Computed values

Within HSE06-D3(BJ)//r²SCAN+rVV10, the reaction Al* + 3 F* + 2 CH3OH(g) → Al vacancy + AlF(OCH3)2(g) + 2 HF(g) at a top Al atom (originally bonded to 3 F and 3 O) on fluorinated α-Al2O3(0001), with 10.2 F per nm² (in a rebuilt form of the surface, 1.37 nm² cell) (remark: r2SCAN+rVV10 missed its lab check on which materials etch; the starting site has a lower form; the surface has many rebuilt forms, and lower ones may exist) is found to have an overall reaction energy, normalised to the number of atoms removed of 5.49 eV.
The reaction Hf* + 4 F* + 2 NH3(g) → HfF4(NH3)2(g) at the added Hf atom (originally bonded to 6 F) on HfF4(100) plus one HfF4 unit (1.52 nm² cell) was studied in ωB97M-V//r²SCAN+rVV10 (remark: not checked against measurements), where its overall reaction energy, normalised to the number of atoms removed equals 0.14 eV.
The reaction Al* + 3 F* + H2(g) → Al vacancy + AlHF2(g) + HF(g) at a top Al atom (originally bonded to 5 F) on α-AlF3 (11-20) (1.39 nm² cell) was studied in r²SCAN+rVV10 (remark: this method missed its lab check on which materials etch), where its overall reaction energy, normalised to the number of atoms removed equals 5.90 eV.
The reaction Zr* + 4 F* + Zn(C2H5)2(g) → ZrF3(C2H5)(g) + ZnF(C2H5)(g) at the added Zr atom (originally bonded to 6 F) on β-ZrF4(100) with one added ZrF4 unit (1.54 nm² cell) was studied in HSE06-D3(BJ)//r²SCAN+rVV10 (remark: r2SCAN+rVV10 missed its lab check on which materials etch), where its overall reaction energy, normalised to the number of atoms removed equals 2.74 eV.
The reaction Hf* + 4 F* + 2 Hhfac(g) → Hf vacancy + HfF2(hfac)2(g) + 2 HF(g) at a top Hf atom (originally bonded to 5 F and 1 O) on amorphous HfO2 (6.7 F nm⁻²) (1.19 nm² cell) was studied in RPBE//r²SCAN+rVV10 (remark: r2SCAN+rVV10 missed its lab check on which materials etch; one patch of a glass that a learned potential made; the surface is metastable, as it has a lower form), where its overall reaction energy, normalised to the number of atoms removed equals 1.84 eV.
The reaction Hf* + 4 F* + C2H6(g) → HfF3(C2H5)(g) + HF(g) at the added Hf atom (originally bonded to 6 F) on HfF4(100) with one added HfF4 unit (1.52 nm² cell) was studied in HSE06-D3(BJ)//r²SCAN+rVV10 (remark: r2SCAN+rVV10 missed its lab check on which materials etch), where its overall reaction energy, normalised to the number of atoms removed equals 3.92 eV.
Within rev-vdW-DF2//r²SCAN+rVV10, the reaction Ga* + 3 F* + Al(CH3)3(g) → Ga vacancy + GaF2(CH3)(g) + AlF(CH3)2(g) at a top Ga atom (originally bonded to 6 F) on GaF3(01-12) at its sixfold site (2.01 nm² cell) (remark: r2SCAN+rVV10 missed its lab check on which materials etch) is found to have an overall reaction energy, normalised to the number of atoms removed of 1.99 eV.
Within RPBE//r²SCAN+rVV10, the reaction La* + 3 F* + HNMe2(g) → La vacancy + LaF2(NMe2)(g) + HF(g) at a top La atom (originally bonded to 9 F) on LaF3(0001) slab (1.33 nm² cell) (remark: r2SCAN+rVV10 missed its lab check on which materials etch) is found to have an overall reaction energy, normalised to the number of atoms removed of 4.57 eV.
The reaction Sc* + 3 F* + pyridine(g) → Sc vacancy + ScF3(py)(g) (py = pyridine) at a top Sc atom (originally bonded to 5 F) on 5-coordinated surface site of ScF3 (100) (1.62 nm² cell) was studied in ωB97M-V//r²SCAN+rVV10 (remark: not checked against measurements; the vacancy's form may be peculiar to r2SCAN+rVV10), where its overall reaction energy, normalised to the number of atoms removed equals 3.86 eV.
The reaction Zn* + 2 Cl* + PMe3(g) → Zn vacancy + ZnCl2(PMe3)(g) at a top Zn atom (originally bonded to 4 Cl) on δ-ZnCl2(100) surface (1.82 nm² cell) was studied in ωB97M-V//r²SCAN+rVV10 (remark: not checked against measurements), where its overall reaction energy, normalised to the number of atoms removed equals 1.49 eV.
Within r²SCAN+rVV10, the reaction Zn* + 2 F* + SiCl4(g) → Zn vacancy + ZnFCl(g) + SiFCl3(g) at a top Zn atom (originally bonded to 4 F and 1 O) on surface-fluorinated wurtzite ZnO(10-10), θ(F) = 11.9 nm⁻² (1.34 nm² cell) (remark: this method missed its lab check on which materials etch; the surface is metastable, as it has a lower form) is found to have an overall reaction energy, normalised to the number of atoms removed of 1.55 eV.
The reaction Ga* + 3 F* + 2 HI(g) → Ga vacancy + GaFI2(g) + 2 HF(g) at a top Ga atom (originally bonded to 3 F and 2 O) on (010) surface of fluorinated β-Ga2O3, 11.6 F atoms/nm² (1.37 nm² cell) was studied in HSE06-D3(BJ)//r²SCAN+rVV10 (remark: r2SCAN+rVV10 missed its lab check on which materials etch; the surface is metastable, as it has a lower form), where its overall reaction energy, normalised to the number of atoms removed equals 2.96 eV.
Within rev-vdW-DF2//r²SCAN+rVV10, the etch reaction 1/2 In2O3(s) + 3 HCOOH(g) → In(HCOO)3(g) + 1.5 H2O(g) of crystalline In2O3 (Ia-3) (remark: only r2SCAN+rVV10 has a lab check's verdict) is found to have an overall reaction energy, normalised to the number of atoms removed of 0.14 eV.
The etch reaction CoCl2(s) + H(Me2amd)(g) → CoCl(Me2amd)(g) + HCl(g) (Me2amd = N,N'-dimethylacetamidinate) of crystalline CoCl2 (R-3m) was studied in RPBE//r²SCAN+rVV10 (remark: only r2SCAN+rVV10 has a lab check's verdict), where its overall reaction energy, normalised to the number of atoms removed equals 1.00 eV.